First-principles data

O_N at the 180° (213̄0) domain wall in wurtzite AlN, IDB* wall with kinks 2½ cells apart that move as it steps, under +2% biaxial strain transverse to the polar axis, one defect of charge +1 per 82 Å² of wall by HSE06 on r²SCAN+rVV10 geometries (remark: not checked against measurements) -> energy barrier for moving the defect-free domain wall over the same wall area 0.824 eV
(101̄0) 180° domain wall decorated with an aluminum vacancy in wurtzite AlN, zigzag inversion domain boundary (IDB*), charge state q = -3, one defect per 185 Å² of wall, planar wall motion by r²SCAN+rVV10 (remark: not checked against measurements) -> energy barrier for moving the defect-free domain wall over the same wall area 6.034 eV
O vacancy at the 180° domain wall on (010) in polar orthorhombic (Pca2₁) HfO₂, with the tetragonal pattern reversed and the polar layers in register, which is locally Pbca, at +1% biaxial strain across the polar axis, charge +2, defect at (0.25, 0.25, 0.25) of the non-polar parent's cell, 4-fold O site, one defect per 53 Å² of wall, wall moving with oxygen crossing the cation plane by r²SCAN+rVV10 (remark: not checked against measurements) -> energy barrier for moving the defect-free domain wall over the same wall area 0.860 eV
Zn_Al at the 180° (101̄0) domain wall in wurtzite AlN, zigzag inversion domain boundary (IDB*), charge state q = -1, one defect per 93 Å² of wall, planar wall motion by PBEsol on r²SCAN+rVV10 geometries (remark: not checked against measurements) -> energy barrier for moving the defect-free domain wall over the same wall area 2.868 eV
N in place of O at the 180° domain wall on (010) in polar orthorhombic (Pca21) HfO2, with the tetragonal pattern reversed and the polar layers in register, which is locally Pbca, charge -1, defect at (0.25, 0.75, 0.25) of the non-polar parent's cell, 3-fold O site, one defect per 53 Å² of wall, wall moving with oxygen staying in its cation tetrahedron by r²SCAN on r²SCAN+rVV10 geometries (remark: not checked against measurements) -> energy barrier for moving the defect-free domain wall over the same wall area 2.063 eV
Si on the Hf sublattice paired with a missing O atom at the 180° ferroelectric domain wall on (010) in polar orthorhombic (Pca2₁) Hf₀.₅Zr₀.₅O₂, Pbca-like DW, reversed tetragonal mode, in-register polar layers, c-layered cations, q = 0, pair at nonpolar parent positions (0, 0, 0) and (0.25, -0.25, -0.25), O site (CN = 3), ADW = 53 Å² per pair, DW motion via the through-cation-plane O path by HSE06 on r²SCAN+rVV10 geometries (remark: not checked against measurements) -> energy barrier for moving the defect-free domain wall over the same wall area 0.849 eV
O-bound H⁺ at the 180° DW on (010) in o-ZrO₂ (Pca2_1), tetragonal mode in phase across the wall, in-register polar layers, +1 charge state, defect position (0.25, 0.75, 0.25) in nonpolar parent cell units, O site of coordination number 3, one defect every 54 Å² of wall, non-crossing wall motion (O within its cation tetrahedron) by PBEsol on r²SCAN+rVV10 geometries (remark: not checked against measurements) -> energy barrier for moving the defect-free domain wall over the same wall area 0.098 eV
N impurity replacing O at the 180° DW on (010) in the polar o-phase (Pca2_1) of Hf₀.₅Zr₀.₅O₂, Pbca-like wall with tetragonal mode reversed and polar layers in registry, layered cation order along c, q = -1, defect at (0.25, 0.75, 0.25) in the nonpolar parent cell, 3-fold coordinated O site, one defect per 53 Å² of wall, wall motion with O passing through the cation plane by HSE06 on r²SCAN+rVV10 geometries (remark: not checked against measurements) -> energy barrier for moving the defect-free domain wall over the same wall area 0.849 eV
Ce impurity replacing Hf at the 180° DW on (100) in the polar o-phase (Pca2_1) of Hf₀.₅Zr₀.₅O₂, with the tetragonal pattern reversed and the polar layers in register, cations ordered in planes that alternate along c, charge 0, defect at (0, 0, 0) of the non-polar parent's cell, one defect per 51 Å² of wall, wall moving with oxygen crossing the cation plane by HSE06 on r²SCAN+rVV10 geometries (remark: not checked against measurements) -> energy barrier for moving the defect-free domain wall over the same wall area 0.106 eV
La impurity replacing Hf at the 180° DW on (100) in the polar o-phase (Pca2_1) of HfO₂, tetragonal mode preserved across the wall, polar layers in registry, charge state -1, defect at (0, 0, 0) in the nonpolar parent cell, one defect per 51 Å² of wall, wall motion with O remaining inside its cation tetrahedron by r²SCAN on r²SCAN+rVV10 geometries (remark: not checked against measurements; depends on the cell's width) -> energy barrier for moving the defect-free domain wall over the same wall area 0.321 eV
an interstitial O at the 180° domain wall on (010) in polar orthorhombic (Pca21) Hf0.5Zr0.5O2, with the tetragonal pattern reversed and the polar layers in register, which is locally Pbca, cations ordered in planes that alternate along c, charge -2, defect at (0.5, 0, 1) of the non-polar parent's cell, one defect per 53 Å² of wall, wall moving with oxygen crossing the cation plane by r²SCAN on r²SCAN+rVV10 geometries (remark: not checked against measurements) -> energy barrier for moving the defect-free domain wall over the same wall area 0.774 eV
Be in place of Al at the 180° domain wall on (10-10) in wurtzite AlN, the zigzag inversion boundary IDB*, charge -1, one defect per 93 Å² of wall, wall moving held flat by LDA on r²SCAN+rVV10 geometries (remark: not checked against measurements) -> energy barrier for moving the defect-free domain wall over the same wall area 2.976 eV
Gd impurity replacing Hf at the 180° DW on (100) in the polar o-phase (Pca2_1) of HfO₂, with the tetragonal pattern reversed and the polar layers in register, charge -1, defect at (0, 0, 0) of the non-polar parent's cell, one defect per 51 Å² of wall, wall moving with oxygen crossing the cation plane by LDA on r²SCAN+rVV10 geometries (remark: not checked against measurements) -> energy barrier for moving the defect-free domain wall over the same wall area 0.124 eV
protonic defect (H⁺ bound to N) at the 180° domain wall parallel to (213̄0) in wurtzite AlN, array of kinks spaced 2.5 cells apart on an IDB*, wall moves as the kinks move, defect of charge +1, wall area 82 Å²/defect by r²SCAN+rVV10 (remark: not checked against measurements) -> energy barrier for moving the defect-free domain wall over the same wall area 1.025 eV
F in place of O at the 180° domain wall on (100) in tetragonal PbTiO3, with a and b clamped to SrTiO3, charge +1, defect at (0.5, 0, 0.5) of the non-polar parent's cell, one defect per 65 Å² of wall, wall moving held flat by PBEsol on r²SCAN+rVV10 geometries (remark: not checked against measurements) -> energy barrier for moving the defect-free domain wall over the same wall area 0.317 eV
Si_Al at the 180° (101̄0) domain wall in wurtzite AlN, IDB* in the zigzag orientation, +2% equibiaxial strain transverse to the polarization, +1 charge state, 93 Å² of boundary per defect, propagation restricted to a planar wall by r²SCAN on r²SCAN+rVV10 geometries (remark: not checked against measurements) -> energy barrier for moving the defect-free domain wall over the same wall area 2.541 eV